InGaZnO4 (P2/m), interstitial N, Ga and Zn ordered in rows, charge 0, C1 but nearly Cs symmetry, local vibrational mode: the highest of 2, mainly a stretch of O-N
functional: PBEsol at r²SCAN's lattice
remark: its lab check passed, but had no case like this
harmonic vibrational frequency: 1174 cm-1

reaction MoCl4* + SiH3* → MoCl3* + SiH3Cl* on Si-terminated hexagonal MoSi2(10-11)
functional: harmonic transition-state theory on rev-vdW-DF2
remark: this method missed its lab check on barriers; the surface itself rearranges; a much lower path may exist; further bonds break past the saddle
common logarithm of the rate constant of the forward reaction in s⁻¹ per site, at 200 °C and unit coverages: -4.2
common logarithm of the rate constant of the forward reaction in s⁻¹ per site, at 300 °C and unit coverages: -1.3
common logarithm of the rate constant of the forward reaction in s⁻¹ per site, at 400 °C and unit coverages: 0.7
log10(k<sub>rev</sub>/s⁻¹) at 300 °C, per site at unit coverages: -2.7

AlN in the flat-layer P6_3/mmc-type hexagonal structure (planarity imposed), 33.3% of cation sites occupied by Sc, epitaxially strained to the (0001) plane of the wurtzite phase at -3% biaxial strain, single Al<sub>32</sub>Sc<sub>16</sub>N<sub>48</sub> SQS
functional: HSE06 on r²SCAN+rVV10 geometries
remark: not checked against measurements
energy relative to the wurtzite film: 462.4 meV per formula unit

gas-phase reaction SiCl3OCH(CH2N(CH3)2)(CH3) → CH3N(CH3)CH2C(CH3)O + SiHCl3
functional: ωB97M(2)//PBE0-D3(BJ)
remark: not checked against measurements
enthalpy of reaction at 298 K: 177.1 kJ mol⁻¹

gas-phase reaction Co2(CO)8 → Co2(CO)7 + CO
functional: CCSD(T)//PBE0-D3(BJ)
remark: not checked against measurements; a large T1 diagnostic; a ground state's spin is unsure
enthalpy of reaction at 298 K: 92.1 kJ mol⁻¹

near-interface N-Ga3 dangling bond for Al<sub>2</sub>SiO<sub>5</sub> on GaN(0001), 1.1 Å into the GaN from interface 2, the N face, (000-1), of GaN against Al2SiO5, total charge 0, reaction: among the atoms of N• + H2, a step that breaks N-H and forms N-H
functional: DFT-HSE06
remark: one path at one site in one model; the dangling bond's spin starts on another atom; not checked against measurements
formation energy of the initial state from the neutral dangling bond and gas-phase H<sub>2</sub>: 0.20 eV
final-state energy relative to the isolated neutral dangling bond and gas-phase H<sub>2</sub>: 0.20 eV
energy of the separated products relative to the separated reactants: -0.33 eV

Pt<sub>3</sub>Ti (No. 221), shear displacement of 1/6[11-2] across the (111) slip plane, cut between adjacent atomic planes with a spacing of 2.26 Å
functional: RPBE on r²SCAN geometries
remark: not checked against measurements
generalised stacking fault energy at complete slip, with relaxation restricted to the normal direction: 532 mJ/m²

nickel (No. 225), under [110] uniaxial tensile stress
functional: DFT-r2SCAN
remark: the same calculation in PBEsol missed its lab check
ideal tensile strength (ITS, first local maximum in true stress): 11.6 GPa

dimolybdenum nitride (No. 141), free-standing (101) slab, 0.75 nm thick,, 12-layer slab, Mo-terminated on both sides, surface layer 0.94 Å above the next Mo/N layer before relaxation
functional: RPBE on rescaled r²SCAN geometries
N(E<sub>F</sub>): 0.769 states/(eV atom)

monoclinic zirconia (No. 14), O-site S (S<sub>O</sub>), O site, CN = 3 (Zr), d<sub>avg</sub> = 2.09 Å, M = 0 μB (q = +4), 1 μB (q = +3)
functional: HSE06 + one-dimensional multiphonon theory
remark: it has rearranged away from the named sites; one charge is never the lowest (negative U); one vibration describes it poorly; the host also self-traps holes; the repulsion is overstated; depends on where the coupling is taken; such values missed their lab check badly, and real capture can be far faster
σ<sub>p</sub> (direct multiphonon, 300 K, q = +3): 3.3e-22 cm²
σ<sub>p</sub> (direct multiphonon, 150 K, q = +3): 3.2e-24 cm²
σ<sub>p</sub> (direct multiphonon, 450 K, q = +3): 2.9e-21 cm²
direct multiphonon rate coefficient for hole capture at T = 300 K into the defect with initial charge q = +3: 2.1e-15 cm³/s
local Arrhenius activation energy of the cross-section for capturing a hole at charge +3, near 300 K: 0.15 eV

molecule of O<sub>2</sub> occupying an interstice in an amorphous oxide of In and Ga in the atomic ratio 3:1, E<sub>F</sub> at CBM, vs. O<sub>2</sub>(g), site bordering a void, molecular O<sub>2</sub> with S = 1 for q = 0, one O without metal bonds, the other with O–In bond length 2.49 Å
functional: HSE06 (relaxed in HSE06)
remark: a learned potential made the glass; not checked against measurements, and a related check on crystals missed; without dispersion; one site in one model
defect formation energy E^f[X^q] for q = 0: 1.18 eV
defect formation energy E^f[X^q] for q = -1: 0.88 eV
defect formation energy E^f[X^q] for q = -2: 0.92 eV

Fe-substituted Pbca HfO<sub>2</sub> (antipolar orthorhombic), Fe/(all cations) = 6.25%, compensating O vacancy site fraction = 1.56%, zero stress, one Hf<sub>30</sub>Fe<sub>2</sub>O<sub>63</sub> special quasirandom structure (SQS)
functional: DFT-PBEsol
remark: not checked against measurements
smallest pseudocubic lattice constant: 4.985 angstrom
intermediate pseudocubic lattice constant: 5.049 angstrom
max(a<sub>pc</sub>, b<sub>pc</sub>, c<sub>pc</sub>): 5.201 angstrom

O vacancy with added 2 F near the interface of SiO2 on Si(001) (model 2), 0.2 Å deep in a-SiO<sub>2</sub>, measured from interface 1
functional: DFT-r2SCAN
remark: one site in one model; not checked against measurements
binding energy (positive if bound) relative to 2 separate atoms of interstitial F 5.4 Å into the amorphous SiO2 (Fermi level at the VBM of Si): 4.48 eV
binding energy (positive if bound) relative to 2 separate atoms of interstitial F 5.4 Å into the amorphous SiO2 (Fermi level at mid-gap of Si): 3.73 eV
binding energy (positive if bound) relative to 2 separate atoms of interstitial F 5.4 Å into the amorphous SiO2 (Fermi level at the CBM of Si): 2.97 eV

Si + V system (two neutral atoms in free space), lowest state identified, atoms colliding head-on, vs. initial relative kinetic energy
functional: scalar-relativistic MP2
remark: not checked against measurements
distance of closest approach at 1000 eV: 0.4397 angstrom
distance of closest approach at 3000 eV: 0.2879 angstrom

a free-standing (10-10) film of 6 cation layers cut from wurtzite (P63mc) GaN, 2×1 cell, with 1 H2O taken up on each face per 33 Å² cell
functional: PBEsol on r²SCAN+rVV10 geometries
remark: not checked against measurements
formation energy from bulk wurtzite (P63mc) and free H<sub>2</sub>O molecules at 0 K: 108.9 meV per cation

2-atom W cluster on hydroxylated α-Al<sub>2</sub>O<sub>3</sub>(0001), with 15.3 bridging OH per nm², most stable configuration found, no reaction with the surface
functional: DFT-PBEsol
remark: the same calculation in r2SCAN+rVV10 missed its lab check; may include a change of the surface itself; rests on an intact structure that is metastable against reacting with the surface
energy gain per atom on clustering of isolated adatoms (positive if clustering is favorable): 2.36 eV
ΔE for detaching one adatom to infinite separation on the surface: 4.71 eV
per-atom energy with the bulk metal as zero: 5.67 eV
per-atom atomization energy of the supported cluster, to free atoms and the bare surface: 3.47 eV